Calculated properties

## NH2 adsorbed on Ru(0001) precovered with 0.6 cymene per nm², 1.59 nm² cell, cymene: p-cymene
r²SCAN+rVV10//rev-vdW-DF2 results
remark: the same calculation in rev-vdW-DF2 missed its lab check on clean surfaces; the clean surface's cell may differ in width
ΔΔE_ads vs. clean surface (positive = weaker binding): 0.08 eV